First-principles data

crystal, case, method, remark, adsorption energy ΔE_ads (exothermic negative) [eV], adsorption energy penalty vs. the clean surface (positive = weaker binding) [eV]
Ru(MeCp)2 adsorbed on Ru(0001) precovered with 1.3 (MeCp) per nm², 1.59 nm² surface supercell, optB88-vdW//rev-vdW-DF2, the same calculation in rev-vdW-DF2 missed its lab check on clean surfaces, -1.03, 0.24